{"formula": "Ga4Al3P2As5", "sg": "Cm", "case": "neutral As vacancy (site 5 of 5), 42-atom cell, from the pure elements", "xc": "vdW-DF2", "remark": "doubtful: it includes the strain energy of another functional's geometry", "energy of formation [eV]": 3.10}
{"formula": "NiCu2Al2", "sg": "R3m", "case": "neutral Cu-on-Al antisite (next to 6 Al and 6 Cu), 35-atom cell, from the pure elements", "xc": "r2SCAN", "energy of formation [eV]": -0.23}
{"formula": "SrAgIn₂", "sg": "#63", "case": "V(Ag)× defect, 32-atom host supercell, chemical potentials taken from the elemental phases", "xc": "LDA", "remark": "doubtful: it includes the strain energy of another functional's geometry", "energy of formation [eV]": 1.12}
{"formula": "Nb2Sn2S7Se", "sg": "P3m1", "case": "neutral Nb vacancy (next to 3 S and 3 Se), 36-atom cell, from the pure elements", "xc": "r2SCAN", "remark": "doubtful: it includes the strain energy of another functional's geometry", "energy of formation [eV]": 4.34}
{"formula": "Ga₃Al₄P₆As", "sg": "#160", "case": "Cuᵢ× defect, 56-atom host supercell, chemical potentials taken from the elemental phases", "xc": "r2SCAN", "energy of formation [eV]": 2.08}
{"formula": "V₆WGe", "sg": "#200", "case": "W(V)× defect, 32-atom host supercell, chemical potentials taken from the elemental phases", "xc": "r2SCAN+SOC", "remark": "doubtful: it includes the strain energy of another functional's geometry", "energy of formation [eV]": 0.37}
{"formula": "SnSi3", "sg": "P1", "case": "neutral Si vacancy (site 4 of 6), 32-atom cell, Si-rich", "xc": "PBEsol", "energy of formation [eV]": 2.23}
{"formula": "ScInGaN₃", "sg": "#12", "case": "V(Sc)× defect, 24-atom host supercell, chemical potentials taken from the elemental phases", "xc": "PBEsol", "remark": "doubtful", "energy of formation [eV]": 8.70}
{"formula": "TaWGeSi₃", "sg": "#99", "case": "W(Ta)× defect, 24-atom host supercell, chemical potentials taken from the elemental phases", "xc": "TM", "remark": "doubtful: it includes the strain energy of another functional's geometry", "energy of formation [eV]": 0.37}
{"formula": "Hf6FeGe2", "sg": "P31m", "case": "neutral Fe-on-Ge antisite, 27-atom cell, from the pure elements", "xc": "TM", "remark": "doubtful: it includes the strain energy of another functional's geometry", "energy of formation [eV]": 2.54}
{"formula": "Si₆Ge₅Sn", "sg": "#6", "case": "V(Si)× defect (site 1 of 6), 24-atom host supercell, chemical potentials taken from the elemental phases", "xc": "HSE06", "remark": "doubtful: it includes the strain energy of another functional's geometry", "energy of formation [eV]": 3.01}
{"formula": "Ni6AuZn5", "sg": "P2/m", "case": "neutral Au-on-Ni antisite (next to 2 Au, 4 Ni and 6 Zn), 24-atom cell, from the pure elements", "xc": "rMS-RPBEl", "remark": "doubtful: it includes the strain energy of another functional's geometry", "energy of formation [eV]": 0.48}
{"formula": "Mg3CdZn4S8", "sg": "Cm", "case": "neutral S vacancy (site 8 of 8), 32-atom cell, from the pure elements", "xc": "r2SCAN", "energy of formation [eV]": 3.50}
{"formula": "Mg₄CdZn₃O₈", "sg": "#156", "case": "Zn(Mg)× defect (site 4 of 4), 48-atom host supercell, chemical potentials taken from the elemental phases", "xc": "LDA", "remark": "doubtful: it includes the strain energy of another functional's geometry", "energy of formation [eV]": 2.13}
{"formula": "Cd₂OS", "sg": "#156", "case": "V(Cd)× defect (next to 1 O), 36-atom host supercell, chemical potentials taken from the elemental phases", "xc": "r2SCAN", "energy of formation [eV]": 3.76}
{"formula": "Nb₃SnS₆", "sg": "#182", "case": "Nbᵢ× defect, 40-atom host supercell, chemical potentials taken from the elemental phases", "xc": "MACE-MPA-0 (machine-learned potential)", "energy of formation [eV]": 1.13}
{"formula": "Ta₃TiC₃Si", "sg": "#8", "case": "V(C)× defect (next to 4 Ta and 1 Ti), 24-atom host supercell, chemical potentials taken from the elemental phases", "xc": "OFR2", "remark": "doubtful: it includes the strain energy of another functional's geometry", "energy of formation [eV]": 1.82}
{"formula": "Cd2HfSnO6", "sg": "R3", "case": "neutral O vacancy (site 2 of 2), 30-atom cell, from the pure elements", "xc": "r2SCAN+D3(BJ)", "remark": "doubtful: a label or description may not fit the structure that was computed", "energy of formation [eV]": 4.36}
{"formula": "Ga₅N₄As", "sg": "#160", "case": "V(N)× defect (site 4 of 4), 30-atom host supercell, chemical potentials taken from the elemental phases", "xc": "SOGGA", "remark": "doubtful: it includes the strain energy of another functional's geometry", "energy of formation [eV]": 1.35}
{"formula": "Sr₂In", "sg": "#157", "case": "Inᵢ× defect, Sr-rich limit, 27-atom supercell", "xc": "MS-B86bl", "remark": "doubtful: it includes the strain energy of another functional's geometry", "energy of formation [eV]": 0.05}
{"formula": "Mo₆PtGa", "sg": "#200", "case": "V(Mo)× defect, 32-atom host supercell, chemical potentials taken from the elemental phases", "xc": "r2SCAN", "energy of formation [eV]": 2.88}
{"formula": "CsRbAg₂HfSe₄", "sg": "#3", "case": "V(Ag)× defect (site 2 of 2), 36-atom host supercell, chemical potentials taken from the elemental phases", "xc": "HSE06", "remark": "doubtful: it includes the strain energy of another functional's geometry", "energy of formation [eV]": 1.86}
{"formula": "Mg₃Ga₂O₆", "sg": "#160", "case": "V(O)× defect (site 3 of 6), 33-atom host supercell, chemical potentials taken from the elemental phases", "xc": "SevenNet-0 (machine-learned potential)", "energy of formation [eV]": 4.53}
{"formula": "SrPt2Zn4", "sg": "P42/mnm", "case": "neutral Sr interstitial, 28-atom cell, from the pure elements", "xc": "PBEsol", "energy of formation [eV]": 3.21}